## tetragonal Li₄SO (P4/mmm, tetragonal)
PET-OMAD-S (machine-learned potential) results
remark: doubtful: the cell and its end members may not have kept one structure
energy of mixing from Li2O and Li2S in the Fm-3m structure: 119.4 meV/atom